Crystal; System; Method; Remark; Result
wz-AlN with a cation-site Er concentration of 16.7%; fully relaxed, single Al₄₀Er₈N₄₈ SQS; DFT (LDA); -; "static dielectric constant perpendicular to c at fixed strain 9.20; κ_33 (static, fixed strain) 11.45"
O vacancy with 2 added F atoms near the amorphous Al₂O₃/amorphous In₃GaZn₂O₈ interface; 0.4 angstroms inside the In₃GaZn₂O₈ (amorphous) from interface 1; DFT (r2SCAN); "one site in one model; not checked against measurements"; energy released on binding 2 free F atoms at constant charge 0 10.28 eV